Computed values

crystal & space group & functional & formation energy [eV/atom] \\
\hline
In1 Sb1 Sc2 Te6 & #8 & LDA & -0.71 \\